Computed values

crystal  symmetry  theory  remark  magnetic moment per atom [μB per atom]
Mg2Er  I4/mmm, tetragonal  DFT-PBE  4f moments left out  0.00
InTeI  P21/c, monoclinic  DFT-PBE  -  0.00
Au2Sc2Cs  I4/mmm, tetragonal  DFT-PBE  -  0.00
PaPb2O4Cl  P4/mmm, tetragonal  DFT-PBE  -  0.00
Hg2Li5As3Se12  I-4, tetragonal  DFT (r2SCAN)  -  0.00
KHCl2  P63/mmc  rev-vdW-DF2  -  0.00
CsHgSbTe3  Cc  r2SCAN+rVV10  -  0.00
CuK2Br2Cl2  Cmmm, orthorhombic  r2SCAN+rVV10  -  0.00
FeMnSb  P4/nmm, tetragonal  r2SCAN+rVV10  -  0.00
manganese(II) molybdate  F-43m, cubic  r2SCAN+U  -  0.00
IrO2  P42/mnm  DFT-PBE  -  0.00
Zn2PtNi5  P-4m2, tetragonal  DFT (r2SCAN)  -  0.39
elemental tin  I4/mmm, tetragonal  DFT (r2SCAN)  -  0.00
InAlP2  I-42d  HSEsol  -  0.00
LaN2  C2/c, monoclinic  DFT-PBE  -  0.00
CdCuO2Br  Cmcm, orthorhombic  r2SCANh  -  0.00
In2Ba5Sb  I4/mcm, tetragonal  r2SCAN+rVV10  the magnetic order is undecided  0.14
Rb3TlO3  P-1  DFT-PBE  -  0.00
LaCa12  I4/m, tetragonal  DFT-PBE  -  0.00
TaNaSe3  Cmc21, orthorhombic  DFT (r2SCAN)  -  0.00
CrTl2Br4  Cmce, orthorhombic  r2SCAN+U  -  0.57
AlGaY  Pnma, orthorhombic  DFT (r2SCAN)  -  0.00
VMn2Cl6  P-31m, trigonal  r2SCAN+U  -  0.78
CHP  I4mm, tetragonal  r2SCAN+D4  -  0.00